Compound & Space group & Case & Method & Remark & E_f [eV] \\
\hline
SrCaZnPAs & Cmc21 & neutral P vacancy, 30-atom cell, from the pure elements & r2SCAN & - & 3.71 \\
HfPt3Se5Te3 & P3m1 & neutral platinum monovacancy (site 3 of 3), 36-atom cell, from the pure elements & PET-OMat-S (machine-learned potential) & doubtful: it includes the strain energy of another functional's geometry & 2.62 \\
In2CuAu3Sn3 & P3m1 & neutral In vacancy (4-fold site), 36-atom cell, from the pure elements & PBEsol & - & 0.84 \\
Sc2ZrGaN & P4/mmm & neutral Sc interstitial, 40-atom cell, from the pure elements & PET-MAD-S 1.6 (machine-learned potential) & - & 4.24 \\
YHSe2 & - & neutral Se vacancy (4-fold site) in a sheet, 32-atom cell, from the pure elements & r2SCAN+D3(BJ)-ATM & - & 4.86 \\
GaIn2Zr & I4/mmm & neutral zirconium monovacancy, 36-atom cell, from the pure elements & r2SCAN & - & 2.80 \\
Al10Cu2MoW3 & P4/mmm & neutral interstitial carbon, 32-atom cell, from the pure elements & N12 & doubtful: it includes the strain energy of another functional's geometry & 0.60 \\
LaPt5Sb & P-1 & neutral Sb vacancy, 42-atom cell, from the pure elements & r2SCAN & - & 2.86 \\
Hf2Se8SnZr & P2/m & neutral selenium monovacancy (site 4 of 4), 24-atom cell, from the pure elements & MACE-MPA-0 (machine-learned potential) & doubtful: it includes the strain energy of another functional's geometry & 2.95 \\
C4NbSi2Ti & P3m1 & neutral carbon monovacancy (next to 3 Si and 1 Ti), 32-atom cell, from the pure elements & PET-MAD-S 1.6 (machine-learned potential) & - & 2.54 \\
Pb5S5Se2Sn2 & Cm & neutral sulfur monovacancy (site 5 of 5), 42-atom cell, from the pure elements & MS2 & doubtful: it includes the strain energy of another functional's geometry & 2.25 \\
FeTaTi2 & P4/mmm & neutral tantalum antisite on the iron site, 32-atom cell, from the pure elements & r2SCAN+rVV10 & - & 1.79 \\